Simulation summary

Q: What does transition-state theory on ωB97M-V//r²SCAN+rVV10 give for the reaction N-H* + HfCl4 → N-HfCl3* + HCl at a full inhibitor layer of dichlorodimethylsilane (bound by SiMe2Cl2 + H* → SiC2H6Cl* + HCl; 2.6 per nm²), less one molecule per cell, on amorphous Si$_3$N$_4$ surface with 4.3 NH$_2$ nm⁻² and 4.3 NH nm⁻² (1.16 nm² supercell, gas pressure 10 Pa) (remark: not checked against measurements; from a constrained structure, not a true saddle; its edge-sharing tetrahedra may be unusually reactive; one patch of a glass that a learned potential made; the products lie above the transition state; the slab has a lower form; with estimated vibrations)?
A: The log10 of net reaction events per site per second at 150 °C, disregarding competing reactions is -1.6, the log10 of net reaction events per site per second at 250 °C, disregarding competing reactions is 1.4 and the log10 of net reaction events per site per second at 350 °C, disregarding competing reactions is 3.1.

Task: estimate the transition-state theory on optB88-vdW//r²SCAN+rVV10 result for the reaction O-H* + HfCl4 → O-HfCl3* + HCl at a full inhibitor layer of bis(dimethylamino)dimethylsilane (bound by SiMe2(NMe2)2 + H* → SiC4H12N* + C2H7N; 2.0 per nm²) on OH-terminated amorphous TiO$_2$ (4.1 OH nm⁻²) (1.46 nm² supercell, gas pressure 10 Pa) (remark: not checked against measurements; from a constrained structure, not a true saddle; one patch of a glass that a learned potential made; the products lie above the transition state; the separated products may be too high; with estimated vibrations).
Answer: log10 of net reaction events per site per second at 150 °C, disregarding competing reactions 4.0, log10 of net reaction events per site per second at 250 °C, disregarding competing reactions 4.0 and log10 of net reaction events per site per second at 350 °C, disregarding competing reactions 3.8

Q: What does transition-state theory on HSE06-D3(BJ)//r²SCAN+rVV10 give for the reaction [C5H13O2Si]* + Ru(dmbd)(CO)3 → [C5H13O2Si]Ru(dmbd)(CO)2* + CO (Ru(dmbd)(CO)3 = tricarbonyl(2,3-dimethylbutadiene)ruthenium) at a full inhibitor layer of trimethoxy(propyl)silane (bound by Si(nPr)(OMe)3 + H* → SiC5H13O2* + CH4O; 2.8 per nm²), less one molecule per cell, on OH-terminated amorphous SiO$_2$ (4.1 OH nm⁻²) (1.45 nm² supercell, gas pressure 10 Pa) (remark: not checked against measurements; an unconfirmed saddle; one patch of a glass that a learned potential made; the slab has a lower form; with estimated vibrations)?
A: The log10 of net reaction events per site per second at 150 °C, disregarding competing reactions is -19.3, the log10 of net reaction events per site per second at 250 °C, disregarding competing reactions is -16.3 and the log10 of net reaction events per site per second at 350 °C, disregarding competing reactions is -14.2.

Q: What does transition-state theory on optB88-vdW//r²SCAN+rVV10 give for the reaction [C4H7O]* + Mo(cht)(CO)3 → [C4H7O]Mo(cht)(CO)2* + CO (Mo(cht)(CO)3 = tricarbonyl(cycloheptatriene)molybdenum) at a full inhibitor layer of butanal (bound by butanal → C4H7O* + ½ H2; 5.9 per nm²) on bare Mo(110) (1.54 nm² cell, gas at 10 Pa) (remark: not checked against measurements; from a constrained structure, not a true saddle; the final products' energy is unknown; with estimated vibrations)?
A: The log10 of net reaction events per site per second at 150 °C, disregarding competing reactions is -41.6, the log10 of net reaction events per site per second at 250 °C, disregarding competing reactions is -34.5 and the log10 of net reaction events per site per second at 350 °C, disregarding competing reactions is -29.6.